Compound; Space group; Case; Functional; Remark; Result
Al2GeSiO7; Cm; -; rigid-ion Morse (force field); -; volume 10.3 Å³/atom
C5 Si4 Zr1; R3m; -; GFN1-xTB (tight binding); doubtful; hole mass (harmonic mean over directions) 1.260 m_e
B2 TiCu; -; -; vdW-DF-cx; -; net magnetic moment 0.45 μB/atom
beta-Si3N4; P63/m; -1% uniaxial strain along [1-100]; PET-OMat-S (machine-learned potential); -; "energy relative to the unstrained cell 1.077 meV/atom; uniaxial stress, positive in tension -3.182 GPa"